DFT results

Task: estimate the r²SCAN result for monoclinic Sr$_{3}$(SeO$_{3}$)$_{2}$Cl$_{2}$ [C2, No. 5].
Answer: density 4.00 g/cm3, signed distance to the hull of all other phases (positive above) -27 meV/atom and crystal binding energy relative to isolated atoms 4.58 eV/atom

Q: What does r²SCAN give for tetragonal CaBeAsF [P4/nmm, No. 129]?
A: The average lattice thermal conductivity κ$_{L}$ at room temperature without isotope scattering (Boltzmann transport equation, r2SCAN) is 9.95 W/(m K) and the r2SCAN BTE 4ph share of heat-carrying phonon scattering at room temperature is 8 %.